{"compound": "AgAuIn2S4", "space_group": "I-42m", "system": "197Au Mössbauer spectrum", "method": "r²SCAN+rVV10", "QS(Au) [mm/s]": -0.79, "EFG tensor eigenvalue V_zz for Au [×10²¹ V/m²]": -7.44, "asymmetry parameter of the electric field gradient at Au": 0.00}